Q: What does r²SCAN+rVV10 give for orthorhombic Mo$_{2}$Sb$_{2}$Te (Pbcn, orthorhombic) (no spin)?
A: The atomic volume is 21 Å³/atom.

Q: What does DFT-r2SCAN give for tetragonal Mn-Fe-Al compound MnFeAl$_{4}$ (P4/mmm, tetragonal)?
A: The largest local moment is 2.89 Bohr magnetons, the volume magnetization μ$_{0M}$ is 0.00 T, the absolute spin polarisation at the Fermi level is 0.00 % and the energy advantage of parallel spin alignment over the best alternative arrangement is -14 meV per magnetic atom.